Calculated properties

α-cristobalite SiO2(101) with 4.9 single silanols per nm², surface O atom (bonded to Si, and to Zr of the adsorbate; 0.2 Å below the adsorbate-free surface's top heavy atom) beside the adsorbed product of the step O-H* + ZrCp(NMe2)3 → O-Zr(C5H5)(NMe2)2* + HNMe2, coverage 0.61 per nm²
functional: r2SCAN+rVV10
remark: the product may have lower forms
bond length O-Si: 1.60 Å
bond length O-Zr (to the adsorbate): 2.00 Å